Simulation summary

When CuBe₂AlO₄ [P3̄m1] is calculated with r²SCAN+U, the bulk modulus K is 204 GPa. When KNaTeS2 [Cmc21] is calculated with r²SCAN+rVV10, the bulk modulus K is 24 GPa. We ran r²SCAN+U on Cs₂Mg₃W₄O₁₆ [I4̄2d] and found that its bulk modulus K is 15 GPa. We ran r²SCAN on PaAs [Fm3̄m] and found that its bulk modulus K is 123 GPa. We ran r²SCAN+rVV10 on beryllium silicon nitride (BeSiN₂) [P4̄m2] and found that its bulk modulus K is 249 GPa. We ran r²SCAN+rVV10 on In₄Al₂S₉ [P6₃cm] and found that its bulk modulus K is 57 GPa. We ran r²SCAN+rVV10 on LiY₃MgAs₄ [P2/m] and found that its bulk modulus K is 73 GPa. We ran r²SCAN on NaFeS2 [Pna21] and found that its bulk modulus K is 34 GPa. When Ag₂InGaTe₄ [I4̄] is calculated with r²SCAN, the bulk modulus K is 44 GPa. When Pb₂Ti₃SnW₃O₁₈ [P1̄] is calculated with r²SCAN, the bulk modulus K is 116 GPa. We ran r²SCAN on AlMoO3 [P-31m] and found that its bulk modulus K is 142 GPa. We ran r²SCAN on ZnVN2 [I-42d] and found that its bulk modulus K is 179 GPa. When LaNdO₂(O₂) [Cm] is calculated with r²SCAN, the bulk modulus K is 135 GPa. When CaB₂C₁₄ [Cmmm] is calculated with r²SCAN, the bulk modulus K is 125 GPa. When ZnAl₂SiN₄ [P4̄2m] is calculated with r²SCAN, the bulk modulus K is 217 GPa. When Na₂CaNb₃N₆ [C2/m] is calculated with GGA-PBEsol, the bulk modulus K is 169 GPa. We ran r²SCAN+U on Ba2CuTeO6 [Cmc21] and found that its bulk modulus K is 94 GPa. When CdZnO2 [P3m1] is calculated with r²SCAN, the bulk modulus K is 131 GPa. We ran r²SCAN on CaRe₂N₄ [Pnnm] and found that its bulk modulus K is 201 GPa. We ran r²SCAN on OsAs₂P₂ [P2₁/c] and found that its bulk modulus K is 155 GPa. When Cu2SiTe3 [Pnma] is calculated with r²SCAN+rVV10, the bulk modulus K is 36 GPa. We ran r²SCAN on lithium magnesium orthosilicate (Li₂MgSiO₄) [I4̄] and found that its bulk modulus K is 95 GPa. We ran r²SCAN on Sr2OI2 [Ibam] and found that its bulk modulus K is 27 GPa. We ran r²SCAN+U on MoO₂F [P6₃/m] and found that its bulk modulus K is 27 GPa.